{"formula": "SiMe4 adsorbed on hydroxylated monoclinic HfO2(-111), with 2.3 terminal OH, 2.3 bridging OH and 2.3 H2O per nm²", "case": "molecular adsorbate, areal density 0.76 nm⁻²", "xc": "rev-vdW-DF2//r2SCAN+rVV10", "remark": "not checked against measurements", "adsorption energy (negative if bound) [eV]": -0.41}
{"formula": "S* on clean Mo(110)", "case": "coverage of 0.89 nm⁻²", "xc": "vdW-DF2", "remark": "the same calculation in r2SCAN+rVV10 missed its lab check", "adsorption energy (negative if bound) [eV]": -5.44}
{"formula": "HI(ads) on a-Al2O3, OH site density 7.2 /nm²", "case": "molecular adsorbate, areal density 0.90 nm⁻²", "xc": "ωB97M-V//r2SCAN+rVV10", "remark": "not checked against measurements; one small patch, and a learned potential made the glass; the surface is metastable, as it has a lower form; at best metastable, as a reacted form is lower in r2SCAN+rVV10", "adsorption energy (negative if bound) [eV]": -0.40}
{"formula": "α-cristobalite SiO2(101) (4.9 single silanols per nm²) with adsorbed SiCl2", "case": "molecular adsorbate, areal density 0.61 nm⁻²", "xc": "r2SCAN+rVV10 in VASP", "remark": "this method missed its lab check; at best metastable, as a reacted form is lower in r2SCAN+rVV10", "adsorption energy (negative if bound) [eV]": -0.87}
{"formula": "TaCl5 adsorbed on the clean, buckled-dimer Si(100)-p(2×2) surface", "case": "molecular adsorbate, areal density 0.85 nm⁻²", "xc": "r2SCAN+rVV10", "remark": "this method missed its lab check; partly dissociated, with a bond stretched by over 18%; at best metastable, as a reacted form is lower in r2SCAN+rVV10", "adsorption energy (negative if bound) [eV]": -2.22}
{"formula": "SiClF3 adsorbed on Si-terminated C49-TiSi2(021) (axes a < c < b)", "xc": "optB88-vdW//rev-vdW-DF2", "remark": "the same calculation in rev-vdW-DF2 missed its lab check", "adsorption energy E_ads (negative = bound) [eV]": -0.32, "ΔE_form (ref. HF(g), SiH4(g), HCl(g), H2(g)) [eV]": -5.14}
{"formula": "atomic O adsorbed on β-Si3N4(10-10) with 4.5 NH2 and 4.5 NH per nm²", "case": "coverage 0.76 per nm²", "xc": "RPBE-D3//r2SCAN+rVV10", "remark": "not checked against measurements; at best metastable, as a reacted form is lower in r2SCAN+rVV10; a bond of the surface opens", "adsorption energy (negative if bound) [eV]": -2.78, "E_ads (vs. ½ O2) [eV]": 0.11}
{"formula": "GaMe3 adsorbed on bare θ-TaN(0001), ending in Ta", "case": "molecular adsorbate, areal density 1.12 nm⁻²", "xc": "rev-vdW-DF2", "remark": "the same calculation in r2SCAN+rVV10 missed its lab check; the surface is metastable, as it has a lower form; at best metastable, as a reacted form is lower in r2SCAN+rVV10", "adsorption energy (negative if bound) [eV]": -2.13}
{"formula": "RhH(CO)4 adsorbed on Rh(111)", "xc": "r2SCAN+rVV10//rev-vdW-DF2", "remark": "the same calculation in rev-vdW-DF2 missed its lab check; a bond is so stretched that an adsorbate may be little more than its pieces; some starts fell apart, so it may be short-lived; the slab's lower magnetic state isn't used", "adsorption energy E_ads (negative = bound) [eV]": -4.40, "E_form using solid Rh and CH4, H2O and H2 gases as references [eV]": 5.43}
{"formula": "cyclic CH2CH2CH2CH2CH2 adsorbed on the Ir(111) surface", "xc": "RPBE//rev-vdW-DF2", "remark": "the same calculation in rev-vdW-DF2 missed its lab check", "adsorption energy E_ads (negative = bound) [eV]": 0.38, "ΔE_form (ref. CH4(g) and H2(g)) [eV]": 4.49}
{"formula": "NO adsorbed on Ru(0001), with a quarter layer of O in hcp hollows (2×2)", "case": "coverage 0.99 per nm², intact", "xc": "rev-vdW-DF2", "remark": "not checked against measurements", "adsorption energy (negative if bound) [eV]": -2.71}
{"formula": "Si2Cl6 adsorbed on bare rutile TiO2(110)", "case": "coverage 0.87 per nm², intact", "xc": "RPBE-D3//r2SCAN+rVV10", "remark": "not checked against measurements; depends on the slab's thickness; at best metastable, as a reacted form is lower in r2SCAN+rVV10", "adsorption energy (negative if bound) [eV]": -0.66}
{"formula": "BCl3 adsorbed on bare Cu(111)", "case": "coverage 1.14 per nm², intact", "xc": "RPA@PBEsol//r2SCAN+rVV10", "remark": "not checked against measurements", "adsorption energy (negative if bound) [eV]": -0.17}
{"formula": "Si(OEt)4 adsorbed on bare Co(0001)", "case": "molecular adsorbate, areal density 0.68 nm⁻²", "xc": "r2SCAN+rVV10", "remark": "this method missed its lab check", "adsorption energy (negative if bound) [eV]": -1.62}
{"formula": "NH3 adsorbed on the clean TiC(100) surface", "case": "molecular adsorbate, areal density 0.82 nm⁻²", "xc": "r2SCAN+rVV10", "remark": "this method missed its lab check", "adsorption energy (negative if bound) [eV]": -0.96}
{"formula": "SiH2(NEt2)2 adsorbed on hydroxylated hexagonal La2O3(0001), with 10.0 OH per nm²", "case": "coverage 0.83 per nm², intact", "xc": "ωB97M-V//r2SCAN+rVV10", "remark": "not checked against measurements; one of several forms of this termination; the surface is metastable, as it has a lower form; a bond of the surface opens", "adsorption energy (negative if bound) [eV]": -1.44}
{"formula": "EtCOOH adsorbed on hydroxylated monoclinic ZrO2(-111), with 4.5 bridging OH per nm²", "case": "molecular adsorbate, areal density 0.75 nm⁻²", "xc": "HSE06-D3//r2SCAN+rVV10", "remark": "not checked against measurements; at best metastable, as a reacted form is lower in r2SCAN+rVV10; a bond of the surface opens", "adsorption energy (negative if bound) [eV]": -1.60}
{"formula": "adsorbed HI on Si-terminated NiSi2(111)", "xc": "RPBE//rev-vdW-DF2", "remark": "the same calculation in rev-vdW-DF2 missed its lab check; some starts fell apart, so it may be short-lived", "adsorption energy E_ads (negative = bound) [eV]": 0.07}
{"formula": "atomic F adsorbed on TiN(111), with a full layer of NH in the places of the next N", "case": "coverage of 1.08 nm⁻²", "xc": "rev-vdW-DF2", "remark": "not checked against measurements; an idealized termination; a bond of the surface opens", "adsorption energy (negative if bound) [eV]": -4.38, "E_ads (vs. ½ F2) [eV]": -3.20}
{"formula": "acetylacetone (enol) adsorbed on GaN(0001), with OH on three in four of the top Ga atoms and H2O on the rest", "case": "molecular adsorbate, areal density 0.95 nm⁻²", "xc": "HSE06-D3//r2SCAN+rVV10", "remark": "not checked against measurements; the slab has an unscreened polarization field; the surface is metastable, as it has a lower form", "adsorption energy (negative if bound) [eV]": -0.69}
{"formula": "atomic Cl adsorbed on hydroxylated β-Ga2O3(010), with 5.8 terminal OH and 5.8 bridging OH per nm²", "case": "coverage of 0.73 nm⁻²", "xc": "HSE06-D3//r2SCAN+rVV10", "remark": "not checked against measurements", "adsorption energy (negative if bound) [eV]": -0.74, "E_ads (vs. ½ Cl2) [eV]": 0.57}
{"formula": "NH2 on mono-H-terminated Ge(100)-(2×1), both dimer atoms carrying one H each", "case": "molecular adsorbate, areal density 0.78 nm⁻²", "xc": "RPBE-D3//r2SCAN+rVV10", "remark": "not checked against measurements; at best metastable, as a reacted form is lower in r2SCAN+rVV10; a bond of the surface opens", "adsorption energy (negative if bound) [eV]": -1.28}
{"formula": "CH3Cl adsorbed on Ni/Si-terminated NiSi(010) (axes b < a < c)", "xc": "optB88-vdW//rev-vdW-DF2", "remark": "the same calculation in rev-vdW-DF2 missed its lab check", "adsorption energy E_ads (negative = bound) [eV]": -0.42, "ΔE_form with CH4, HCl and H2 gases as the energy reference [eV]": 0.41}
{"formula": "F2 adsorbed on hydroxylated rutile SnO2(110), with 4.7 terminal OH and 4.7 bridging OH per nm²", "case": "coverage 0.78 per nm², intact", "xc": "HSE06-D3//r2SCAN+rVV10", "remark": "not checked against measurements; depends on the slab's thickness; at best metastable, as a reacted form is lower in r2SCAN+rVV10", "adsorption energy (negative if bound) [eV]": 0.03}